Relaxed structures from a DFT study of Na on Al's site at the threading mixed (a+c) dislocation in AlN (P63mc)

They can include metastable forms and reference structures, such as a clean host or a free molecule. Learned potentials proposed many of the starting structures, and made any amorphous part.

The defect in the dipole's cell (Al335N336Na, charge -1, net moment 1 μB), relaxed in r2SCAN:
672
Lattice="18.421 -18.8895 1.8583 18.7425 18.8895 -2.6399 0 0 9.9566" pbc="T T T"
N 16.723 11.743 -1.455
N 22.899 11.659 -1.541
Al 27.488 7.238 -1.408
N 19.84 11.7 -1.414
Al 25.939 9.857 -1.267
N 21.571 14.378 -1.266
N 15.361 14.502 -1.271
Al 13.506 9.947 -1.155
N 18.496 14.421 -1.213
Al 26.067 4.583 -1.052
Al 24.434 7.212 -1.083
Al 15.113 7.208 -0.998
Al 22.876 9.875 -0.997
Al 24.465 12.523 -1.014
N 20.397 17.101 -0.955
Al 23.034 4.524 -0.851
Al 18.26 7.218 -0.884
Al 21.367 7.205 -0.912
Al 16.659 9.924 -0.933
Al 19.789 9.898 -0.885
Al 15.157 12.658 -0.901
N 17.316 17.16 -0.931
Al 27.886 2.033 -0.787
Al 16.834 4.518 -0.801
Al 19.956 4.521 -0.775
Al 18.307 12.602 -0.774
Al 21.41 12.572 -0.812
Al 31.397 1.27 -0.679
Al 24.838 1.855 -0.693
Al 29.592 -0.491 -0.563
Al 34.5 1.007 -0.623
Al 18.677 1.822 -0.587
Al 21.763 1.821 -0.617
Al 16.977 15.335 -0.556
Al 20.083 15.286 -0.554
Al 26.655 -0.799 -0.433
N 31.875 4.686 -0.293
Al 18.906 18.011 -0.252
Al 9.441 0.455 -0.071
Al 33.415 3.716 -0.086
Al 28.617 -3.405 0.017
N 7.094 4.411 -0.014
Al 6.553 0.778 0.059
Al 3.497 0.868 0.072
Al 13.179 -3.68 0.235
N 30.497 -4.173 0.288
N 28.987 4.641 0.331
N 8.833 7.09 0.299
Al 5.429 3.537 0.391
N 10.404 9.897 0.442
N 10.377 4.267 0.482
N 27.441 7.252 0.471
Al 30.391 -6.147 0.551
N 8.723 -4.667 0.638
Al 8.62 3.435 0.603
N 25.9 9.883 0.617
Al 11.769 -6.372 0.712
Al 30.559 3.863 0.74
Al 7.194 6.206 0.699
N 11.967 7.113 0.652
N 7.176 -7.275 0.795
N 26.053 4.563 0.828
N 24.414 7.214 0.804
N 13.528 9.934 0.763
Al 29.02 6.398 0.89
N 15.13 7.191 0.914
N 22.853 9.891 0.895
N 24.416 12.562 0.873
Al 10.258 -9.02 0.979
Al 10.276 -3.874 1.004
N 32.658 -1.554 0.954
N 13.678 4.411 0.962
N 23.041 4.512 1.042
Al 10.365 6.127 1.042
N 18.27 7.211 1.02
N 21.365 7.204 0.984
Al 27.474 9.007 1.043
N 16.669 9.929 0.975
N 19.783 9.907 1.014
N 15.167 12.674 1.006
Al 32.245 -3.396 1.122
N 27.93 1.957 1.098
N 16.854 4.496 1.107
N 19.972 4.509 1.125
N 18.294 12.623 1.129
N 21.378 12.599 1.084
Al 8.747 -6.415 1.207
N 5.828 -4.576 1.173
N 31.41 1.414 1.219
N 24.86 1.83 1.205
Al 11.939 8.976 1.195
N 29.564 -0.531 1.315
N 34.499 1.047 1.283
N 12.498 1.613 1.327
N 15.603 1.765 1.31
N 18.697 1.804 1.315
N 21.783 1.806 1.283
Al 25.983 6.348 1.306
N 20.031 15.323 1.344
N 16.929 15.363 1.347
Al 27.624 3.747 1.385
Al 13.557 6.262 1.418
Al 24.41 8.987 1.373
Al 13.527 11.772 1.373
N 7.796 -1.97 1.502
N 20.515 -0.904 1.516
N 23.595 -0.897 1.486
N 26.656 -0.83 1.459
Al 12.158 3.444 1.538
Al 22.928 6.309 1.541
Al 15.077 9.025 1.465
Al 22.913 11.654 1.548
N 4.73 -1.836 1.614
N 11.317 -1.332 1.632
N 14.348 -0.993 1.632
N 17.433 -0.915 1.561
Al 34.27 -0.791 1.641
Al 24.613 3.636 1.629
Al 16.714 6.318 1.597
Al 19.838 6.315 1.633
Al 18.221 9.017 1.589
Al 21.333 8.992 1.558
Al 16.693 11.732 1.621
N 18.858 18.053 1.647
N 22.322 -14.389 1.714
N 19.209 -14.335 1.732
Al 7.388 -3.75 1.734
N 19.234 -3.611 1.742
N 22.327 -3.615 1.708
N 25.451 -3.592 1.74
Al 15.32 3.587 1.714
Al 21.547 3.614 1.743
Al 19.831 11.689 1.665
Al 15.267 14.468 1.733
Al 31.32 -0.506 1.755
N 9.413 0.485 1.792
Al 26.463 0.998 1.848
Al 18.449 3.617 1.77
N 33.389 3.794 1.784
Al 18.455 14.395 1.85
Al 21.55 14.357 1.816
N 16.156 -14.262 1.891
N 20.93 -11.686 1.871
N 24.076 -11.739 1.927
N 22.543 -9.022 1.925
N 20.932 -6.316 1.862
N 24.055 -6.325 1.888
N 16.169 -3.631 1.86
N 28.63 -3.477 1.916
N 6.56 0.816 1.949
Al 23.367 0.918 1.915
Al 29.559 1.359 1.889
Al 18.842 -17.974 1.961
N 17.835 -11.641 1.974
N 19.427 -8.99 1.955
N 25.687 -9.035 2.042
N 17.839 -6.306 1.956
N 27.207 -6.282 2.046
Al 4.4 -3.645 1.991
Al 14.125 0.838 2.007
N 3.512 0.896 1.97
Al 17.194 0.901 1.984
Al 20.278 0.909 1.961
Al 33.031 2.012 2.036
N 16.342 -8.976 2.131
N 13.152 -3.756 2.102
Al 28.285 -1.618 2.137
Al 17.28 17.122 2.139
Al 20.364 17.074 2.118
Al 20.731 -15.296 2.22
N 14.778 -6.339 2.185
Al 19.012 -1.8 2.197
Al 22.095 -1.799 2.159
Al 25.187 -1.766 2.152
Al 11.172 0.525 2.177
Al 17.666 -15.251 2.304
N 14.77 -11.602 2.251
Al 15.944 -1.821 2.278
Al 9.484 -1.481 2.334
Al 6.344 -1.018 2.285
Al 3.244 -0.925 2.348
N 5.449 3.569 2.298
Al 22.472 -12.617 2.424
Al 17.736 -4.503 2.446
Al 20.805 -4.505 2.36
Al 23.918 -4.499 2.364
Al 12.897 -1.967 2.395
Al 19.373 -12.579 2.453
Al 20.981 -9.901 2.507
Al 24.102 -9.931 2.547
N 13.268 -8.971 2.451
Al 19.403 -7.198 2.517
Al 22.503 -7.211 2.479
N 30.414 -6.187 2.46
Al 27.075 -4.439 2.471
N 8.632 3.435 2.492
N 30.421 3.73 2.511
Al 16.319 -12.532 2.646
Al 17.9 -9.876 2.618
Al 25.643 -7.199 2.575
N 11.717 -6.342 2.59
N 7.217 6.218 2.607
N 11.727 -11.594 2.672
Al 27.244 -9.951 2.74
Al 16.344 -7.2 2.691
Al 14.718 -4.549 2.652
Al 8.19 1.595 2.651
Al 5.109 1.741 2.662
Al 2.026 1.801 2.669
Al 28.794 -7.138 2.845
N 10.148 -3.661 2.775
Al 31.962 4.618 2.819
N 28.959 6.369 2.77
Al 14.841 -9.852 2.883
N 10.207 -8.994 2.86
N 27.426 8.984 2.926
Al 13.297 -12.48 3.045
Al 13.298 -7.208 3.013
N 32.179 -3.435 3.023
Al 7.095 4.373 3.048
N 10.418 6.122 2.965
N 8.692 -6.361 3.086
Al 11.706 -4.554 3.106
Al 30.455 -4.361 3.081
N 11.975 8.959 3.112
N 27.524 3.68 3.249
N 25.929 6.319 3.192
Al 11.79 -9.853 3.27
N 13.587 6.243 3.328
N 24.373 8.971 3.261
N 13.57 11.791 3.268
N 12.143 3.449 3.432
N 22.888 6.286 3.435
Al 8.802 7.083 3.36
N 15.102 9.02 3.373
N 22.899 11.659 3.437
Al 10.265 -7.248 3.454
N 34.221 -0.769 3.531
N 24.547 3.6 3.52
Al 29.094 4.622 3.45
N 16.713 6.302 3.502
N 19.816 6.298 3.533
N 18.223 9.017 3.492
N 21.316 8.986 3.453
Al 10.365 9.898 3.518
N 16.714 11.756 3.529
N 7.287 -3.665 3.6
N 31.292 -0.533 3.627
N 15.3 3.563 3.621
N 21.499 3.584 3.641
Al 10.423 4.301 3.568
Al 27.488 7.237 3.57
N 19.839 11.701 3.564
N 26.409 0.964 3.747
N 18.416 3.591 3.673
Al 11.95 7.132 3.714
Al 25.939 9.856 3.711
N 21.572 14.378 3.71
N 15.349 14.538 3.672
Al 8.84 -4.625 3.756
N 23.313 0.884 3.816
N 29.518 1.312 3.776
Al 13.502 9.957 3.84
N 18.5 14.422 3.754
N 18.854 -17.945 3.863
Al 7.223 -7.258 3.893
N 4.332 -3.599 3.882
N 14.097 0.802 3.903
N 17.156 0.867 3.883
N 20.231 0.876 3.861
N 33.017 2.05 3.914
Al 26.065 4.583 3.925
Al 24.434 7.212 3.895
N 28.218 -1.67 4.015
Al 32.612 -1.686 3.998
Al 13.655 4.458 4.024
Al 15.113 7.21 3.98
Al 16.653 9.93 4.045
Al 22.876 9.875 3.981
Al 24.465 12.522 3.964
N 20.396 17.102 4.02
N 17.314 17.168 4.047
N 20.746 -15.27 4.122
N 18.965 -1.834 4.095
N 22.045 -1.832 4.059
N 25.135 -1.8 4.052
N 11.153 0.554 4.052
Al 23.032 4.524 4.127
Al 18.258 7.22 4.094
Al 21.366 7.206 4.066
Al 19.788 9.898 4.093
Al 15.134 12.674 4.078
N 17.668 -15.222 4.198
N 15.899 -1.861 4.174
N 9.427 -1.379 4.236
N 6.286 -0.965 4.187
N 3.189 -0.878 4.247
Al 27.88 2.028 4.187
Al 16.833 4.52 4.177
Al 19.955 4.522 4.203
Al 18.307 12.604 4.205
Al 21.411 12.572 4.166
N 19.37 -12.56 4.349
N 22.481 -12.598 4.326
Al 5.839 -4.598 4.271
N 17.687 -4.533 4.339
N 20.762 -4.531 4.259
N 23.87 -4.527 4.265
N 12.877 -2.022 4.274
Al 34.476 0.981 4.341
Al 31.385 1.246 4.295
Al 24.832 1.857 4.282
N 20.97 -9.897 4.406
N 19.371 -7.209 4.413
N 22.481 -7.224 4.381
N 27.004 -4.479 4.353
Al 29.557 -0.51 4.431
Al 12.5 1.682 4.397
Al 15.587 1.797 4.384
Al 18.675 1.823 4.391
Al 21.76 1.822 4.361
Al 17.017 15.342 4.431
Al 20.09 15.287 4.422
N 16.302 -12.508 4.532
N 17.876 -9.87 4.51
N 24.105 -9.933 4.454
N 25.631 -7.223 4.485
N 14.653 -4.586 4.536
Al 26.629 -0.794 4.544
N 8.139 1.656 4.542
Al 17.368 -17.033 4.587
N 16.298 -7.214 4.58
Al 7.742 -2.043 4.601
Al 17.416 -0.891 4.639
Al 20.494 -0.887 4.594
Al 23.57 -0.878 4.568
N 1.982 1.843 4.569
N 5.067 1.787 4.561
N 27.26 -9.976 4.655
N 28.789 -7.188 4.746
Al 4.696 -1.868 4.691
Al 11.288 -1.211 4.727
Al 14.335 -0.949 4.709
N 31.876 4.681 4.684
Al 18.913 18.016 4.728
Al 19.244 -14.371 4.815
Al 22.342 -14.418 4.788
N 14.802 -9.857 4.768
Al 19.219 -3.594 4.822
Al 22.301 -3.6 4.784
Al 25.406 -3.575 4.823
N 13.255 -12.49 4.922
Al 20.945 -11.699 4.95
N 13.239 -7.234 4.896
Al 20.925 -6.304 4.94
N 30.157 -4.392 4.886
Al 16.168 -3.605 4.945
Al 9.439 0.455 4.907
Al 33.412 3.703 4.889
Al 16.212 -14.306 4.984
Al 24.071 -11.75 4.996
Al 19.439 -8.989 5.036
Al 22.539 -9.019 4.999
Al 17.845 -6.293 5.04
Al 24.035 -6.308 4.962
N 11.621 -4.634 4.974
Al 28.512 -3.473 4.979
Al 6.55 0.778 5.037
Al 3.492 0.867 5.05
N 7.091 4.408 4.964
Al 17.871 -11.657 5.061
Al 25.669 -9.032 5.109
Al 27.175 -6.253 5.121
N 11.742 -9.874 5.151
Al 16.37 -8.975 5.22
Al 13.178 -3.68 5.214
Al 14.826 -11.625 5.346
N 10.207 -7.278 5.333
Al 14.799 -6.319 5.279
N 28.993 4.64 5.311
N 8.827 7.082 5.278
Al 5.427 3.536 5.37
N 27.443 7.251 5.45
N 10.38 9.868 5.432
Al 13.312 -8.984 5.546
Al 30.318 -6.167 5.537
N 10.377 4.264 5.461
N 8.723 -4.667 5.616
Al 8.619 3.434 5.581
N 11.968 7.107 5.631
N 25.901 9.882 5.595
Al 11.769 -6.373 5.69
Al 30.563 3.851 5.717
Al 7.19 6.202 5.678
Al 11.788 -11.623 5.77
N 7.176 -7.275 5.773
N 26.051 4.567 5.805
N 24.414 7.215 5.782
N 13.549 9.91 5.751
N 32.659 -1.521 5.914
N 13.678 4.409 5.941
Al 29.023 6.397 5.868
N 15.135 7.183 5.893
N 22.854 9.89 5.873
N 24.418 12.561 5.851
Al 10.258 -9.02 5.958
Al 10.276 -3.874 5.982
N 23.038 4.516 6.019
Al 10.364 6.125 6.02
N 18.271 7.211 5.998
N 21.365 7.204 5.962
Al 27.475 9.006 6.021
N 16.673 9.927 5.952
N 19.785 9.906 5.992
N 15.171 12.696 5.986
N 27.923 1.967 6.071
N 16.855 4.494 6.085
N 19.971 4.509 6.103
N 18.302 12.624 6.107
N 21.382 12.598 6.063
Al 8.747 -6.415 6.185
N 5.829 -4.576 6.151
N 34.497 1.063 6.248
N 31.403 1.426 6.19
N 24.846 1.844 6.181
Al 11.941 8.976 6.165
N 29.543 -0.513 6.307
N 12.498 1.612 6.306
N 15.602 1.764 6.288
N 18.695 1.803 6.293
N 21.777 1.808 6.261
Al 25.983 6.35 6.284
Al 13.498 11.782 6.323
N 20.054 15.324 6.322
N 17.002 15.369 6.33
Al 32.509 -3.287 6.374
N 26.601 -0.775 6.431
Al 27.624 3.754 6.358
Al 13.558 6.261 6.395
Al 15.084 9.017 6.443
Al 24.411 8.987 6.351
N 17.323 -16.994 6.483
N 7.796 -1.969 6.48
N 17.429 -0.915 6.539
N 20.507 -0.904 6.494
N 23.575 -0.892 6.466
Al 12.157 3.444 6.516
Al 22.927 6.311 6.519
Al 21.334 8.992 6.536
Al 22.915 11.652 6.526
N 4.73 -1.835 6.592
N 11.316 -1.332 6.61
N 14.347 -0.993 6.611
Al 34.289 -0.76 6.626
Al 24.609 3.644 6.607
Al 16.716 6.315 6.576
Al 19.838 6.315 6.611
Al 18.223 9.017 6.567
Al 16.693 11.733 6.589
Al 19.835 11.686 6.643
N 18.881 18.06 6.625
N 22.32 -14.391 6.692
N 19.205 -14.339 6.71
Al 7.388 -3.75 6.712
N 19.224 -3.612 6.721
N 22.299 -3.617 6.687
N 25.366 -3.592 6.723
Al 31.305 -0.491 6.736
Al 15.319 3.586 6.693
Al 18.448 3.616 6.748
Al 21.545 3.615 6.721
N 20.928 -11.689 6.85
N 20.926 -6.319 6.842
N 16.166 -3.631 6.838
N 28.297 -3.332 6.759
N 9.412 0.485 6.77
Al 26.446 1.026 6.828
N 33.388 3.797 6.761
Al 18.493 14.391 6.841
Al 21.563 14.355 6.796
Al 15.363 14.474 6.788
Al 18.833 -17.979 6.938
N 16.152 -14.268 6.869
N 24.074 -11.742 6.905
N 19.425 -8.992 6.933
N 22.539 -9.026 6.903
N 17.836 -6.307 6.935
N 24.042 -6.328 6.869
N 6.559 0.817 6.927
N 3.512 0.897 6.948
Al 20.275 0.909 6.94
Al 23.361 0.922 6.893
Al 29.551 1.373 6.867
N 17.834 -11.644 6.953
N 25.682 -9.038 7.02
N 27.191 -6.264 7.034
Al 4.402 -3.645 6.969
Al 14.124 0.838 6.986
Al 17.192 0.901 6.962
Al 33.03 2.018 7.017
N 16.341 -8.978 7.11
N 13.151 -3.757 7.08
Al 22.085 -1.8 7.138
Al 25.169 -1.762 7.122
Al 28.208 -1.589 7.086
Al 17.311 17.131 7.121
Al 20.378 17.074 7.099
Al 20.728 -15.298 7.198
N 14.77 -11.605 7.23
N 14.777 -6.339 7.163
Al 19.007 -1.8 7.176
Al 11.172 0.525 7.155
Al 17.66 -15.259 7.28
Al 20.791 -4.508 7.34
Al 23.882 -4.504 7.346
Al 15.941 -1.821 7.257
Al 9.484 -1.481 7.313
Al 6.345 -1.018 7.263
Al 3.246 -0.924 7.325
N 5.449 3.571 7.277
Al 19.371 -12.582 7.431
Al 22.47 -12.618 7.402
N 13.268 -8.971 7.43
N 30.405 -6.37 7.388
Al 17.731 -4.505 7.425
Al 27.024 -4.395 7.436
Al 12.896 -1.967 7.373
Al 20.979 -9.904 7.485
Al 24.099 -9.932 7.524
Al 19.399 -7.2 7.496
Al 22.496 -7.216 7.457
Al 25.64 -7.197 7.547
N 8.631 3.436 7.47
N 30.422 3.731 7.491
Al 16.317 -12.536 7.624
N 11.729 -11.595 7.649
Al 17.899 -9.879 7.597
N 11.717 -6.342 7.569
Al 14.716 -4.55 7.631
Al 8.19 1.596 7.63
Al 5.109 1.743 7.64
Al 2.027 1.803 7.648
N 7.218 6.222 7.587
Al 27.234 -9.962 7.722
Al 16.343 -7.202 7.67
Na 30.23 -4.12 7.741
N 28.959 6.369 7.748
N 10.208 -8.995 7.838
Al 28.81 -7.148 7.814
N 10.149 -3.661 7.753
Al 31.962 4.621 7.797
Al 14.841 -9.854 7.861
N 10.418 6.124 7.943
N 27.426 8.984 7.904
Al 13.298 -12.485 8.023
Al 13.298 -7.208 7.991
Al 7.096 4.376 8.027
N 8.693 -6.362 8.064
Al 11.706 -4.555 8.085
N 11.976 8.961 8.086
Al 11.791 -9.855 8.248
N 32.44 -3.27 8.18
N 27.525 3.681 8.225
N 25.93 6.319 8.17
N 24.374 8.971 8.24
N 13.586 6.244 8.306
Al 8.805 7.089 8.34
N 13.572 11.791 8.26
Al 10.266 -7.249 8.432
N 12.142 3.45 8.41
Al 29.093 4.623 8.427
N 22.889 6.286 8.414
N 15.106 9.017 8.355
N 21.317 8.985 8.432
N 34.282 -0.711 8.513
N 24.549 3.6 8.5
Al 10.422 4.302 8.546
N 16.714 6.3 8.481
N 19.817 6.297 8.511
N 18.227 9.013 8.47
Al 10.38 9.915 8.487
N 7.29 -3.665 8.577
N 31.33 -0.496 8.601
N 15.3 3.563 8.6
N 21.5 3.584 8.62
Al 8.842 -4.626 8.734
N 26.42 0.965 8.735
N 18.417 3.59 8.652
Al 11.949 7.134 8.69
N 18.853 -17.942 8.84
N 20.234 0.876 8.841
N 23.318 0.884 8.796
N 29.526 1.327 8.757
Al 7.224 -7.259 8.871
N 4.341 -3.598 8.86
N 14.098 0.801 8.881
N 17.158 0.867 8.862
N 33.031 2.067 8.899
N 22.055 -1.831 9.04
N 25.158 -1.796 9.031
N 28.263 -1.671 9.016
Al 32.694 -1.596 9.012
N 11.154 0.554 9.03
Al 13.655 4.458 9.002
N 20.746 -15.269 9.1
N 18.969 -1.833 9.075
N 17.668 -15.218 9.174
Al 5.844 -4.599 9.249
N 20.771 -4.529 9.24
N 15.901 -1.861 9.153
N 9.429 -1.379 9.215
N 6.29 -0.964 9.165
N 3.199 -0.877 9.225
N 19.371 -12.559 9.327
N 22.482 -12.596 9.305
N 17.69 -4.533 9.319
N 23.899 -4.522 9.256
N 12.878 -2.022 9.252
N 20.972 -9.895 9.385
N 24.108 -9.927 9.433
N 19.374 -7.208 9.392
N 22.488 -7.221 9.361
N 27.113 -4.438 9.379
Al 12.501 1.682 9.375
Al 15.587 1.797 9.363
N 16.302 -12.507 9.51
N 17.877 -9.869 9.489
N 25.649 -7.209 9.463
N 14.654 -4.586 9.515
Al 23.583 -0.879 9.543
N 8.141 1.657 9.521
N 1.989 1.847 9.547
N 5.071 1.789 9.539
Al 17.369 -17.027 9.564
N 27.265 -9.962 9.641
N 16.299 -7.213 9.558
Al 7.744 -2.044 9.58
Al 17.419 -0.891 9.617
Al 20.499 -0.888 9.572
N 14.802 -9.856 9.746
Al 4.702 -1.868 9.67
Al 11.289 -1.21 9.706
Al 14.336 -0.949 9.687
Al 19.244 -14.369 9.793
Al 22.342 -14.416 9.767
N 28.837 -7.132 9.752
Al 19.224 -3.594 9.801
Al 22.315 -3.599 9.764
Al 25.444 -3.564 9.795
N 13.255 -12.489 9.9
Al 20.945 -11.698 9.928
N 13.24 -7.234 9.875
Al 20.928 -6.304 9.919
Al 24.044 -6.308 9.941
Al 16.17 -3.605 9.924
Al 16.212 -14.304 9.962
Al 17.871 -11.656 10.039
Al 24.073 -11.747 9.975
Al 19.44 -8.988 10.015
Al 22.541 -9.017 9.978
Al 17.847 -6.293 10.018
N 11.621 -4.633 9.953
N 11.742 -9.874 10.129
Al 25.673 -9.024 10.088
Al 27.195 -6.247 10.096
Al 16.371 -8.975 10.199
Al 14.826 -11.624 10.323
N 10.207 -7.278 10.312
Al 14.8 -6.319 10.258
Al 13.313 -8.983 10.524
Al 11.788 -11.622 10.749
N 17.339 -16.979 11.463
